Computed values

rhombohedral Fe₃Ga₂ (101̄1) surface (No. 166), 6.7 Å film by PBEsol => work function φ 4.33 eV
BrCaO, substitutional Se impurity at the Br site in a sheet, 1 in 8 by r2SCAN => substitutional energy 2.84 eV
PtSn4-type IrSn₄ (010) surface, 5.7 Å film by PBEsol (remark: doubtful) => density of states within about 0.2 eV of the Fermi energy 0.602 states/eV per atom
orthorhombic Ag₃Sn (100) surface (No. 44), 9.4 Å film by HSE06 (remark: doubtful: it includes the strain energy of another functional's geometry) => γ_surf 0.71 J/m²
rhombohedral CGaTi₂ (112̄0) surface (No. 160), 9.1 Å film by SOGGA => density of states within about 0.2 eV of the Fermi energy 0.723 states/eV per atom
monoclinic As₂Ga₂In₃Sb₃ (No. 5) by PBEsol => theoretical energy gap between occupied and unoccupied states 0.000 eV
triclinic Mo₂RuTe₄ (No. 1), neutral antisite Te on the Mo sublattice (site 3 of 4), 28-atom cell, from the pure elements by r2SCAN => E_f 3.82 eV
monoclinic AgF₄Mg (001) surface (No. 14), 8.1 Å film by LDA => γ_surf 0.83 J/m²
Ta2NbP, (010) film, about 14 Å thick (on the ordered crystal's own axes) by HSE06 => work function φ 4.48 eV
monoclinic BaO₄Te (001) surface (No. 14), 6.8 Å film by HSE06 => average distance from each atom to its closest neighbor 2.011 Å, separation of the film's two opposite outermost atomic planes 4.751 Å, shortest interatomic distance 1.827 Å
H₂S₂SeTh₂, substitutional Ce impurity at the Th site in a sheet, 12.5% Ce by r²SCAN+D4 (remark: doubtful) => E_vac − E_CBM 6.12 eV
Heusler Ag₂CeIn, substitutional Pb impurity at the In site, 1 in 8 by PBEsol => a-axis lattice constant 7.015 Å, ⟨d_NN⟩ (dopant site, 8-fold coordination) 3.121 Å, ΔV/V (per-atom volumes) 0.519 %
Hf2NiC (Cmcm), (001) surface, 10.1 Å film by HSE06 (remark: doubtful: it includes the strain energy of another functional's geometry) => γ_surf 2.61 J/m²
BiGaSn, film, in (110) orientation,, about 12 Å thick by PBEsol => work function φ 4.05 eV
tetragonal Cu₄NiRu (No. 123) by HSE06 => V/N 11.9 Å3/atom
wurtzite AsGa (No. 186), substitutional Pd impurity at the Ga site, 1 in 18 by r²SCAN+rVV10 => maximum local spin moment 0.251 Bohr magnetons
monoclinic Ge₄PdPtV₆ (No. 6) by HSE06 => theoretical energy band gap 0.00 eV
tetragonal Co₃Mn (100) surface (No. 139), 5.2 Å film by HSEsol (remark: doubtful: it includes the strain energy of another functional's geometry) => γ_surf 1.69 J/m²
CsNaHgF6 (P312), (11-20) surface, 5.9 Å film by r2SCAN (remark: doubtful: it includes the strain energy of another functional's geometry) => γ_surf 0.32 J/m²
tetragonal Au₃BiMg₂ (110) surface (No. 123), 9.4 Å film by LDA => work function φ 4.40 eV
tetragonal NbO₆Ta₂ (No. 136), substitutional Fe impurity at the Nb site, 1 in 4 by MS-B86bl (remark: doubtful: the cells may be in different spin or electronic states, so their differences needn't come from the stated change) => density of states within about 0.4 eV of the Fermi energy 0.235 states/eV per atom
monoclinic Pb₇S₄Se₄Sn (No. 10), neutral antisite Se on the S sublattice (site 2 of 3), 32-atom cell by r2SCAN => avg. 1NN radial relaxation around the defect (+ outward, − inward) 0.054 Å, maximum displacement of a host atom from its unrelaxed position 0.057 Å
Sc2Zn (Pnma) by HSE06 => theoretical energy band gap 0.00 eV
rhombohedral GaIn₂N₅Sc₂ (No. 166), neutral Sc vacancy, 30-atom cell by r²SCAN+rVV10 (remark: doubtful: the moment doesn't fit the electron count, so bands are partly filled on this k-mesh) => total spin moment m_s of the cell 2.532 Bohr magnetons, maximum local spin moment 0.349 Bohr magnetons